Calculated properties

VGeO4 (I-4) by DFT (r2SCAN) → G_Hill 11.78 GPa, E_VRH 29.15 GPa, C11 38.55 GPa, C12 -5.89 GPa, C13 15.78 GPa, C33 57.42 GPa
titanium palladium germanide TiPdGe (P-6m2) by PET-OMat-S (machine-learned potential) → G_Hill 58.03 GPa, E_VRH 152.9 GPa, relative energy E_rel (reference: Pnma structure) 72.34 meV/atom, ν_H 0.317, speed of sound (longitudinal, polycrystalline) 5.195 km s⁻¹, transverse wave speed c_T in a polycrystalline solid 2.687 km s⁻¹
CuNiPt6 (I4/mmm) by MACE-MPA-0 (machine-learned potential) → G_Hill 70.28 GPa, E_VRH 191.4 GPa, C11 299.1 GPa, C12 207.8 GPa, C13 198.4 GPa, C33 278.6 GPa
Hf3ZrSi2Te2 (P3m1) by MACE-MPA-0 (machine-learned potential) → G_Hill 71.55 GPa, E_VRH 171.6 GPa, C11 159.8 GPa, C12 45.14 GPa, C13 66.63 GPa, C33 186.8 GPa
scandium aluminum bromide ScAlBr6 (Fm-3m) by PET-MAD-S 1.6+D3(BJ) (machine-learned potential) → G_Hill 23.63 GPa, E_VRH 58.86 GPa, C11 85.94 GPa, C12 14.93 GPa, C44 17.89 GPa, ν_H 0.246
strontium iridium phosphide SrIr4P3 (P4/mmm) by PET-OMat-S (machine-learned potential) → G_Hill 41.80 GPa, E_VRH 112.4 GPa, C11 262.5 GPa, C12 154.4 GPa, C13 65.63 GPa, C33 121.1 GPa
Al4PAsBiSb (Pm) by PET-MAD-S 1.6 (machine-learned potential) → G_Hill 30.99 GPa, E_VRH 78.89 GPa, ν_H 0.273, speed of sound (longitudinal, polycrystalline) 4.781 km s⁻¹, transverse wave speed c_T in a polycrystalline solid 2.673 km s⁻¹, elastic Debye temperature θ_D 298.8 K
hafnium zirconium aluminum nitride HfZrAl2N4 (R3m) by PET-OMat-S (machine-learned potential) → G_Hill 142.2 GPa, E_VRH 354.7 GPa, C11 422.2 GPa, C12 165.7 GPa, C13 109.0 GPa, C33 490.4 GPa